Calculated properties

crystal	space group	method	remark	magnetic moment [μB/atom]
Th2Au2In	P4/mbm, tetragonal	r2SCAN	-	0.0
Na2B3	I4/mmm, tetragonal	r²SCAN+rVV10	-	0.0
C3S2Cl4	Cmcm, orthorhombic	r²SCAN+D4	-	0.0
EuAg2Si2	I4/mmm, tetragonal	PBE	-	0.0
BaSr2Ag3P3	P-62m, hexagonal	r2SCAN	-	0.0
LiCuAl2	Cmcm, orthorhombic	PBE	-	0.0
Mg2Mn3Si5N10	P1	r2SCAN	the magnetic order is undecided	0.2
Rb2LaSbSe4	Cm	r²SCAN+rVV10	-	0.0